LiAlSe2 (110) (space group I-42d), 4.1 Å film by HSEsol -> EA 2.88 eV
HfPt2S2Se4 (space group C2/m), 2D form, 1 layer by rev-vdW-DF2 -> EA 4.63 eV
RbTlS (space group P3m1), (11-20) surface, 4.3 Å film by r2SCAN+D3(BJ)-ATM -> EA 1.57 eV
TeSe2, substitutional Po impurity at the Te site (Po_Te) in a sheet, 1 in 12 by HSE06 (remark: doubtful: the cells may differ in a second way, such as a distortion that only some of them made, so their differences needn't come from the stated change) -> EA 3.75 eV
Na2LiCoH6, film, in (110) orientation,, about 7 Å thick by r2SCAN -> EA 2.53 eV
Zn2GeTe4 (101) (space group I-42m), 5.3 Å film by HSEsol -> EA 3.77 eV
HfSnPtSe6, neutral Hf antisite on the Sn site (Hf_Sn) in a sheet, 36-atom cell by mTASK -> EA 4.32 eV
vacancy-ordered double perovskite Rb2PdBr6 (110), 3.6 Å film by r2SCAN -> EA 5.28 eV
HfPt3Se8 (space group C2/m), 2D form, 2 layers by HSE12s+SOC (remark: doubtful: this k-mesh is coarse for a metal) -> EA 4.65 eV
ordered MoSe1.5Te0.5 (space group C2/m), 2D form, 1 layer by rVV10 (remark: doubtful) -> EA 4.25 eV
Mg2TaN3 (010) (space group C2/m), 9.2 Å film by HISS+SOC -> EA 3.39 eV
FrLi2As, (010) film, about 14 Å thick (on the ordered crystal's own axes), with In for the outermost Li by r2SCAN -> EA 3.15 eV